formula & symmetry & system & theory & result \\
\hline
tetragonal LaO4Sc2 & No. 141 & - & HISS & D(E) averaged from about 0.4 eV below to about 0.4 eV above EF 0.327 states/eV per atom \\
rhombohedral IMo3S3 & No. 148 & Se dopant on an I site (SeI), 1 out of 4 & DFT-LDA & D(E) averaged from about 0.4 eV below to about 0.4 eV above EF 0.600 states/eV per atom \\
cubic As3Ti4 & No. 220 & - & SOGGA11 & D(E) averaged from about 0.4 eV below to about 0.4 eV above EF 0.889 states/eV per atom \\
triclinic BiGaO8V2 & No. 2 & - & hybrid DFT (HSE06) & calculated band gap 3.1 eV \\
tetragonal MoNi2Si2 & No. 127 & neutral antisite Si on the Mo sublattice (SiMo), supercell size: 30 atoms & DFT (r2SCAN) & D(E) averaged from about 0.4 eV below to about 0.4 eV above EF 0.273 states/eV per atom \\
Ce2Pd2Cd & P4/mbm & (100) surface, 11.5 Å film & DFT (PBEsol) & D(E) averaged from about 0.2 eV below to about 0.2 eV above EF 3.038 states/eV per atom; spin polarization P close to the Fermi level 61.40 %; largest local magnetic moment (spin contribution) 0.967 μ_B \\
MgIr2Zn6 & - & (11-20) film, about 7 Å thick ({10-10} on the underlying hexagonal axes), with Cd for the outermost Zn & hybrid DFT (HSE06) & D(E) averaged from about 0.2 eV below to about 0.2 eV above EF 0.337 states/eV per atom \\
monoclinic Au5Co2Ni6Pd & No. 5 & - & EAM (force field) & cell volume per atom 14 Å3/atom \\